First-principles data

SnCdCu2SeTe3 [Cm], -2% uniaxial strain along [100] by DFT (PBEsol) → density of states within about 0.2 eV of the Fermi level 0.062 states/eV per atom, energy relative to the unstrained cell 1.994 meV/atom, uniaxial stress, positive in tension -1.114 GPa